Within HSE, AuPtAg2Ba (I4mm) is found to have an energy of formation of -0.38 eV/atom. ordered Ga0.25Sc0.5Al0.25N (Cm) was studied in GGA-PBEsol, where its energy of formation equals -1.33 eV/atom. ZnO2 (Pa-3) was studied in GGA-PBEsol, where its energy of formation equals -0.83 eV/atom. Measurements on it find a formation enthalpy of -300 kJ/mol. Ag2SrSiSSe3 (P1) was studied in r2SCAN+SOC, where its energy of formation equals -0.91 eV/atom. Within PET-MAD-S 1.6 (machine-learned potential), ordered Cs1.5Na0.5AuAs0.5P0.5 (Pm) is found to have an energy of formation of -0.53 eV/atom. SrP6 (Fddd) was studied in r²SCAN, where its energy of formation equals -0.18 eV/atom. In2CuZr (P4/mmm) was studied in TM, where its energy of formation equals -0.28 eV/atom. Ba2CrNbSO5 (I4mm) was studied in LAK (remark: not the ground state; doubtful: it includes the strain energy of another functional's geometry), where its energy of formation equals -2.72 eV/atom. In3Ga2P2Bi3 (C2) was studied in LDA (remark: doubtful: it includes the strain energy of another functional's geometry), where its energy of formation equals -0.05 eV/atom. Within GGA-PBEsol, Zn4SeS3F4 (P1) is found to have an energy of formation of -1.29 eV/atom. Within GGA-PBEsol, Cu2ZrBi2 (P-3m1) is found to have an energy of formation of -0.09 eV/atom. Within r2SCAN+rVV10, ordered Cs0.5Rb0.5CuBr0.5Cl1.5 (Cm) (remark: doubtful: it includes the strain energy of another functional's geometry) is found to have an energy of formation of -1.40 eV/atom.